Simulation summary

| formula | space group | method | theoretical band-gap energy [eV] | expt. |
|---|---|---|---|---|
| rubidium manganese gallium fluoride RbMnGaF6 | #149 | HSE06 hybrid DFT | 5.08 | - |
| Cs6H5Br | #12 | HSE06 hybrid DFT | 3.82 | - |
| magnesium manganese oxide MgMn4O8 | #166 | HSE06 hybrid DFT | 1.41 | - |
| Ag2HgSnTeS3 | #8 | HSE06 hybrid DFT | 0.66 | - |
| magnesium rhodium germanide Mg2Rh2Ge3 | #12 | r2SCAN meta-GGA | 0.00 | - |
| BaPd5Ge3 | Cmcm | HSE06 hybrid DFT | 0.00 | - |
| silver tin telluride Ag2SnTe3 | #43 | HSE06 hybrid DFT | 0.30 | Ag2SnTe3 (phase not stated): band gap = 0.08 eV (thermal gap, transport) |
| rubidium silver osmium bromide RbAgOsBr6 | #5 | r2SCAN+rVV10 | 0.38 | - |
| Zr6CrTe2 | P-62m | r2SCAN meta-GGA | 0.00 | - |
| potassium lead cobalt chloride K2PbCoCl6 | #2 | r2SCAN+U+rVV10 | 2.84 | - |
| Pd(IO3)2 | #61 | HSE06 hybrid DFT | 2.85 | - |
| cesium nickel uranium oxide Cs2NiU3O12 | #166 | r2SCAN+U | 1.32 | - |